Computed values

bismuth gallium oxide (BiGaO3) [P6_3/mmc]
functional: DFT-r2SCAN
total magnetic moment per atom: 0.00 μB/atom

CuFe2GeC2O4F12 [P-1], (102) surface
functional: r2SCAN+rVV10
specific surface energy: 0.56 J/m^2

sodium tungsten oxide (Na2W4O13) [P-1]
functional: HSEsol
total magnetic moment per atom: 0.00 μB/atom

YCoSi2 [Cmcm], (151) surface, no spin
functional: DFT-r2SCAN
specific surface energy: 1.70 J/m^2

OsZn3 [P63/mmc]
functional: DFT-r2SCAN
heat of formation: 0.09 eV/atom

BC3N [P3m1]
functional: DFT-r2SCAN
highest magnetic moment on any atom: 0.23 μ_B
magnetization: 0.01 T
abs(P(E_F)): 78 %
FM stabilisation energy against the most favourable competing order: 25.7 meV per magnetic atom

LiBaH3 [Pm-3m]
functional: DFT-r2SCAN
computed band-gap energy: 2.89 eV

Na2In3Bi3 [P3m1], (01-12) surface
functional: DFT-r2SCAN
specific surface energy: 0.32 J/m^2